1. alpha-O5V2 (No. 59), (001) facet, terminated by O over V, from the bulk band edges: HSE06 electron affinity 6.4 eV; vs observed: O5V2 (Pmmn): electron affinity = 6.46 eV
2. ZnAs2 (P21/c), (110) surface, ending in 2 Zn over As, from the bulk band edges: r²SCAN electron affinity 4.0 eV
3. BCu2GaS4 (No. 82), (110) facet, terminated by CuBS2 over S, from the bulk band edges: r²SCAN electron affinity 3.3 eV
4. Cu2HgSiSe4 (I-42m), (112) surface, ending in Se over Cu2HgSi, from the bulk band edges: r²SCAN electron affinity 5.7 eV
5. hexagonal perovskite Ba5Nb4O15, (0001) facet, terminated by Ba over 3 O, from the bulk band edges: r²SCAN electron affinity 2.0 eV
6. Ba3Nb6O26Si4 (No. 189), (10-10) facet, terminated by 2 O over Ba, from the bulk band edges: r²SCAN electron affinity 4.8 eV
7. Bi2ClInS4 (No. 12), (20-3) facet, terminated by S over half a layer of Cl, S and Bi, from the bulk band edges: r2SCAN+rVV10 electron affinity 5.1 eV
8. BCl12Sc7 (No. 146), (10-10) facet, terminated by Cl over Cl, Cl, Sc (out of ScCl), Cl, Sc, Cl, ScCl and ScB, from the bulk band edges: r²SCAN electron affinity 3.8 eV